First-principles data

With HSE, we obtain for an Al-vacancy complex in Si (charge -2, spin 1/2, about C2h symmetry, nucleus: Si with 4 Si at 2.35 to 2.36 Å, 3.97 Å from the atom with the most spin, mean of 4 alike) a Voronoi spin population of the atom of 0.014 electrons, an atomic s spin population ρ$_{s}$ (PAW sphere) of 0.001 electrons and an integrated p spin density inside the atomic PAW sphere of 0.006 electrons.
With r2SCAN on HSE06 geometries, we obtain for Co on the Si site in 4H-SiC (4H polytype, charge 0, spin 1/2, on the hexagonal site of Si, about Cs symmetry, nucleus: C with 4 Si at 1.87 to 1.89 Å, 4.76 Å from the atom with the most spin) (remark: may be spin-contaminated) a Voronoi spin population of the atom of 0.010 electrons.